Calculations on the titanium nickel arsenide TiNi6As (P4/mmm) with PBEsol yield a cell volume per atom of 11.2 A^3/atom.
Calculations on the hafnium tin selenide HfSn4Se10 (P-3m1) (biaxial ε_∥ = -0.5%, (0001) plane) with r2SCAN+D3(BJ) yield a hole eff. mass (directional harmonic avg.) of 0.313 m_0, an elastic strain energy of 0.607 meV atom⁻¹ and a mean in-plane stress (negative in compression) of -0.701 GPa.
With WC, we obtain for IrGe (P63mc) a density of electronic states g(E) within roughly 0.2 eV on either side of the Fermi level of 0.551 states/eV per atom and an average Fermi velocity of 5.594 10⁵ m/s.
Calculations on Hf2TaMn3 intermetallic (R-3m) with PBEsol yield a compression modulus of 192 GPa.
With WC, we obtain for NbMo5 intermetallic (Cmmm) a calculated band gap E_g of 0.00 eV.
Calculations on the potassium chloride KCl2 (Fm-3m) with LDA (remark: doubtful: it includes the strain energy of another functional's geometry) yield an E − E(C2/m) of 370.1 meV atom⁻¹.
With HSE06, we obtain for Cs2H2SSe (P-1) an E_onset (α = 10 μm⁻¹) of 4.641 eV, a R(589 nm) of 7.373 %, a 589 nm refractive index of 1.746, a k at 589 nm of 0.000, a 193 nm refractive index of 1.907 and a k at 193 nm of 0.443.
With PBEsol, we obtain for the titanium molybdenum platinum silicide TiMoPtSi3 (Amm2) (+1.2% [001] uniaxial strain) a cell parameter a of 3.271 Å, a b lattice parameter of 4.003 Å, a c-axis lattice parameter of 13.15 Å, a mass density of 8.160 g/cc, a mean nearest-neighbour distance of 2.519 Å and a shortest Pt–neighbor distance in the first coordination shell of 2.364 Å.
Calculations on the rubidium manganese chloride Rb3MnCl5 (I4/mcm) with HSE06 yield a calculated band gap E_g of 5.35 eV.
With r2SCAN, we obtain for the titanium cobalt rhodium silicide TiCoRhSi (Cmmm) (biaxial ε_∥ = +2%, (001) plane) a cell parameter a of 5.600 Å, a b lattice parameter of 6.831 Å, a c-axis lattice parameter of 10.84 Å, a mass density of 7.618 g/cc, a mean nearest-neighbour distance of 2.580 Å and a shortest Ti–neighbor distance in the first coordination shell of 2.555 Å.
With PBEsol, we obtain for Co3PtAl4 intermetallic (Pmmm) a calculated band gap E_g of 0.00 eV.
Calculations on Mg2Fe2Ge2N (C2/m) with PBEsol+DMFT yield a maximum long-time d-shell magnetic moment in the paramagnetic phase of 0.294 μ_B, a max. d-shell μ_inst of 1.788 μ_B and a mass enhancement factor of 1.368.
With WC, we obtain for FePd4Ni4 intermetallic (I4/mmm) (biaxial ε_∥ = +3%, (110) plane) a net magnetization of 0.79 μB/atom.
With GW (G₀W₀@HSE06), we obtain for ordered In0.6Ga0.4N (C2/m) a calculated band gap E_g of 1.60 eV.
With MACE-MPA-0 (machine-learned potential), we obtain for AuAgCu2In (R3m) a cell volume per atom of 17.1 A^3/atom.
With PBEsol, we obtain for AgCu2In5 intermetallic (Cm) ((001) in-plane biaxial strain of -2.4%, no out-of-plane cell relaxation) (remark: doubtful: the k-mesh, or the interpolation on it, may be too coarse) a density of electronic states g(E) within roughly 0.2 eV on either side of the Fermi level of 0.307 states/eV per atom.